Calculated properties

* Mo₃Te₂S₄ (P3m1, trigonal): r2SCAN+rVV10 absorptive part of the interband relative permittivity at 0.5 eV 0.03, absorptive part of the interband relative permittivity at 0.75 eV 0.11, absorptive part of the interband relative permittivity at 1 eV 2.0, absorptive part of the interband relative permittivity at 1.25 eV 4.4, absorptive part of the interband relative permittivity at 1.5 eV 6.1, absorptive part of the interband relative permittivity at 2 eV 9.0
* CoAs (Pnma): r²SCAN absorptive part of the interband relative permittivity at 0.5 eV 31, absorptive part of the interband relative permittivity at 0.75 eV 23, absorptive part of the interband relative permittivity at 1 eV 23, absorptive part of the interband relative permittivity at 1.25 eV 26, absorptive part of the interband relative permittivity at 1.5 eV 27, absorptive part of the interband relative permittivity at 2 eV 16
* Cu₄ZrY₂Si₄ (Immm, orthorhombic): r²SCAN absorptive part of the interband relative permittivity at 0.5 eV 29, absorptive part of the interband relative permittivity at 0.75 eV 24, absorptive part of the interband relative permittivity at 1 eV 26, absorptive part of the interband relative permittivity at 1.25 eV 26, absorptive part of the interband relative permittivity at 1.5 eV 18, absorptive part of the interband relative permittivity at 2 eV 18
* AlGa₃Rh₄La₂ (P-4m2, tetragonal): r²SCAN absorptive part of the interband relative permittivity at 3 eV 13, absorptive part of the interband relative permittivity at 5 eV 5.5
* Y4GaSbTe2 (P2/m): r2SCAN+rVV10 absorptive part of the interband relative permittivity at 0.5 eV 32, absorptive part of the interband relative permittivity at 0.75 eV 22, absorptive part of the interband relative permittivity at 1 eV 16, absorptive part of the interband relative permittivity at 1.25 eV 13, absorptive part of the interband relative permittivity at 1.5 eV 11, absorptive part of the interband relative permittivity at 2 eV 8.0
* Ga₂Ru₃V (P4/mmm, tetragonal): r²SCAN absorptive part of the interband relative permittivity at 3 eV 24, absorptive part of the interband relative permittivity at 5 eV 9.1
* AlAg₂Ca₂ (C2/m, monoclinic): r²SCAN absorptive part of the interband relative permittivity at 0.5 eV 94, absorptive part of the interband relative permittivity at 0.75 eV 53, absorptive part of the interband relative permittivity at 1 eV 33, absorptive part of the interband relative permittivity at 1.25 eV 25, absorptive part of the interband relative permittivity at 1.5 eV 19, absorptive part of the interband relative permittivity at 2 eV 11
* Fe₇Sc₄Ge₆ (Im-3m, cubic): r²SCAN absorptive part of the interband relative permittivity at 3 eV 13, absorptive part of the interband relative permittivity at 5 eV 10
* SrMg3Rh (P21/m): r²SCAN absorptive part of the interband relative permittivity at 0.5 eV 76, absorptive part of the interband relative permittivity at 0.75 eV 51, absorptive part of the interband relative permittivity at 1 eV 35, absorptive part of the interband relative permittivity at 1.25 eV 26, absorptive part of the interband relative permittivity at 1.5 eV 17, absorptive part of the interband relative permittivity at 2 eV 10
* FeRh7 (Fm-3m): r²SCAN absorptive part of the interband relative permittivity at 0.5 eV 187, absorptive part of the interband relative permittivity at 0.75 eV 100, absorptive part of the interband relative permittivity at 1 eV 81, absorptive part of the interband relative permittivity at 1.25 eV 64, absorptive part of the interband relative permittivity at 1.5 eV 47, absorptive part of the interband relative permittivity at 2 eV 31
* InAgY (P-62m, hexagonal): r²SCAN absorptive part of the interband relative permittivity at 0.5 eV 23, absorptive part of the interband relative permittivity at 0.75 eV 43, absorptive part of the interband relative permittivity at 1 eV 37, absorptive part of the interband relative permittivity at 1.25 eV 40, absorptive part of the interband relative permittivity at 1.5 eV 25, absorptive part of the interband relative permittivity at 2 eV 22
* Nb2AlB6 (P6/mmm): r²SCAN absorptive part of the interband relative permittivity at 3 eV 16, absorptive part of the interband relative permittivity at 5 eV 8.5